[r2SCAN] monoclinic La8AuZn2 in C2/m: reflectivity at 450 nm = 66 %, reflectivity at 550 nm = 70 %, reflectivity at 633 nm = 68 %, reflectivity at 650 nm = 68 %
[r2SCAN] trigonal Hf2Pd3CuAl2 in P3m1: DOS at EF = 0.35 per eV per atom
[r2SCAN] orthorhombic ordered Hf0.75Ti0.25Ru in Pmmm: imaginary part of the interband dielectric function at 3 eV = 20, imaginary part of the interband dielectric function at 5 eV = 16
[r2SCAN+U] MgCoP2O7 in P-1: occupation n_3d per Co atom = 7.2, occupied Co 3d band center relative to the valence band maximum = -2.35 eV, occupation n_3p per P atom = 1.1, occupied P 3p band center relative to the valence band maximum = -6.02 eV, occupation n_2p per O atom = 5.1, occupied O 2p band center relative to the valence band maximum = -3.55 eV
[r2SCAN] Cs2LiAl3F12 in R-3m: pressure coefficient of the band gap dE_g/dP = 90.1 meV/GPa, computed derivative of the band gap with respect to ln V = -5.07 eV, computed volume deformation potential of the minimum direct band gap = -5.25 eV, inverse volume compressibility = 56.2 GPa
[r2SCAN] HfTaMn4 in P-3m1: formation energy per atom = -0.13 eV atom⁻¹
[r2SCAN+rVV10 shifted to the HSE06 gap] orthorhombic BaAu2SiSe4 in I222: long-wavelength refractive index = 2.66, high-frequency dielectric constant = 7.06, index of refraction n for 589 nm light = 2.91, long-wavelength refractive-index anisotropy = 0.193, 589 nm birefringence = 0.248, direct optical absorption onset E_onset at 1 μm⁻¹ = 2.51 eV
[r2SCAN] monoclinic Cu4GeS4 in P2_1/c: energy above hull (E_hull) = 55 meV atom⁻¹, cohesive energy Ec = 3.80 eV atom⁻¹, crystal density = 4.83 g/cm3 [measured: density = 4.789 g/cm³ (single crystal, calculated from X-ray cell)]
[r2SCAN + SOC] sphene (calcium titanium silicate) in C2/c: r2SCAN band gap with spin-orbit coupling = 3.47 eV
[r2SCAN+U] rhombohedral NiMn(PO4)2 in R3: average atomic basin volume of nickel from Bader analysis = 9.5 Å3, average atomic basin volume of manganese from Bader analysis = 6.6 Å3, average atomic basin volume of phosphorus from Bader analysis = 2.8 Å3, average atomic basin volume of oxygen from Bader analysis = 14.3 Å3
[r2SCAN] ScPd8Ga2 in C2/m: CIELAB lightness = 79, CIE a* = 1, CIELAB b* = 1, CIELAB chroma C* = 2
[r2SCAN] monoclinic Cr3RuRh6 in P2_1/m: occupation n_3d per Cr atom = 4.9, DOS-weighted average of E − EF over occupied Cr 3d states = -2.21 eV, occupation n_4d per Ru atom = 7.2, DOS-weighted average of E − EF over occupied Ru 4d states = -3.21 eV, occupation n_4d per Rh atom = 8.2, DOS-weighted average of E − EF over occupied Rh 4d states = -3.17 eV
[r2SCAN] orthorhombic CaNiIn in Pnma: spectral width of the hyperbolic regime = 0.00 eV, average imaginary part of the interband relative permittivity (800–2500 nm) = 36
[r2SCAN] orthorhombic CuAuGa in Ama2: EFG tensor eigenvalue Vzz for Cu = -1.23 ×10²¹ V/m², electric field gradient asymmetry η at the copper nucleus = 0.12, magnitude of the Cu quadrupole coupling constant = 6.54 MHz, maximum copper nuclear quadrupole resonance (NQR) frequency = 3.28 MHz, EFG tensor eigenvalue Vzz for Ga = -2.80 ×10²¹ V/m², electric field gradient asymmetry η at the gallium nucleus = 0.28
[r2SCAN] tetragonal Pd5ZnIn4 in P4/mmm: unscreened free-carrier plasma energy ħω_p = 7.22 eV, minimum unscreened plasma energy over polarizations = 6.64 eV, lowest-energy plasmon = 11.80 eV, −Re(ε)/Im(ε) at a wavelength of 633 nm = 1.3, total solar absorptance of an opaque surface = 28 %, visible light transmittance of a 10 nm film = 54 %
[r2SCAN+rVV10 shifted to the HSE06 gap] monoclinic TlBaVS4 in P2_1/m: long-wavelength refractive index = 2.51, high-frequency dielectric constant = 6.29, index of refraction n for 589 nm light = 2.77, long-wavelength refractive-index anisotropy = 0.077, 589 nm birefringence = 0.138, direct optical absorption onset E_onset at 1 μm⁻¹ = 2.65 eV
[r2SCAN] tetragonal BaNiPdGe2 in I-4m2: single-crystal elastic constant C11 = 121 GPa, single-crystal elastic constant C12 = 22.3 GPa, single-crystal elastic constant C13 = 43.2 GPa, single-crystal elastic constant C33 = 58.6 GPa, single-crystal elastic constant C66 = 12.1 GPa
[r2SCAN] Ca6In5 in Immm: reflectivity at 450 nm = 52 %, reflectivity at 550 nm = 48 %, reflectivity at 633 nm = 53 %, reflectivity at 650 nm = 55 %
[r2SCAN] hexagonal Bi2Ta3S6 in P6_3/mcm: 6s-projected local density of states at the Fermi level per eV per bismuth atom = 0.007, 6p-projected local density of states at the Fermi level per eV per bismuth atom = 0.11, 5d-projected local density of states at the Fermi level per eV per tantalum atom = 0.78, 3p-projected local density of states at the Fermi level per eV per sulfur atom = 0.096
[r2SCAN] tetragonal MnNiRh4Ga2 in P4/mmm: plasma frequency ωp = 3.96 eV, √⟨v_F²⟩ = 5.38 ×10⁵ m/s, product of resistivity and mean free path = 23.0 ×10⁻¹⁶ Ω m², ωp,min = 3.87 eV, maximum plasma energy ħω_p = 4.01 eV, resistivity × MFP along the best axis = 21.7 ×10⁻¹⁶ Ω m²
[r2SCAN] Sc2CuAl8 in P4/mmm: absorption cross section per particle volume (C_abs/V) for a small sphere immersed in water, 400 to 700 nm = 9.4 μm²/μm³, absorption cross section per particle volume (C_abs/V) for a small sphere immersed in water, 700 to 1350 nm = 5.4 μm²/μm³
[r2SCAN+U] triclinic MgSc2VO6 in P1: formation energy per atom = -3.30 eV atom⁻¹
[r2SCAN] BaSO3 in Pm: effective mass of electrons at an angle of 6° to the normal of the (100) plane = 1.4 mₑ, electron effective mass along the b axis = 3.5 mₑ, electron effective mass in a direction tilted 6 degrees from the c axis = 8.4 mₑ
[r2SCAN] Ba6AgIn2N in P21/c: mean Bader effective charge QB of Ba = 1.12 e, mean Bader effective charge QB of Ag = -1.06 e, mean Bader effective charge QB of In = -1.90 e, mean Bader effective charge QB of N = -1.87 e
[r2SCAN] orthorhombic LaMgIrZn2 in Imm2: density of states at the Fermi level with spin-orbit coupling = 0.48 per eV per atom, cohesive energy with SOC = 3.42 eV atom⁻¹
[r2SCAN+rVV10] monoclinic Rb3GaS3 in C2/m: energy separation ΔE to the next valence band = 0.01 eV
[r2SCAN] orthorhombic HoNiAl4 in Cmcm: unscreened free-carrier plasma energy ħω_p = 4.40 eV, minimum unscreened plasma energy over polarizations = 2.91 eV, lowest-energy plasmon = 15.90 eV, total solar absorptance of an opaque surface = 39 %, visible light transmittance of a 10 nm film = 18 %, spectral width of the hyperbolic regime = 0.00 eV
[r2SCAN+rVV10] monoclinic dithionitronium hexafluoroarsenate in C2/m: pressure coefficient of the band gap dE_g/dP = -94.1 meV/GPa, computed derivative of the band gap with respect to ln V = 1.76 eV, computed volume deformation potential of the minimum direct band gap = 1.82 eV, inverse volume compressibility = 18.7 GPa
[r2SCAN shifted to the HSE06 gap] triclinic Cs2TiP4O13 in P-1: direct optical absorption onset E_onset at 1 μm⁻¹ = 4.59 eV, computed excess of the optical onset over the energy gap = 0.04 eV, direct optical absorption onset E_onset at 10 μm⁻¹ = 4.70 eV, optical absorption coefficient for vertical transitions at a wavelength of 589 nm = 0.00 per μm, maximum theoretical PV efficiency for a 0.5-micrometer-thick absorber (direct absorption only) = 0.0 %
[r2SCAN] Mn2NiN in P63/mmc: reflectivity at 450 nm = 50 %, reflectivity at 550 nm = 53 %, reflectivity at 633 nm = 57 %, reflectivity at 650 nm = 57 %
[r2SCAN] cubic PbTcO3 in Fd-3m: mean Bader effective charge QB of Pb = 1.10 e, mean Bader effective charge QB of Tc = 2.27 e, mean Bader effective charge QB of O = -1.12 e
[r2SCAN+rVV10] tetragonal Ca2La2Sb2N in I4/mmm: occupation n_5p per Sb atom = 4.2, DOS-weighted average of E − EF over occupied Sb 5p states = -2.74 eV, occupation n_2p per N atom = 4.5, DOS-weighted average of E − EF over occupied N 2p states = -3.01 eV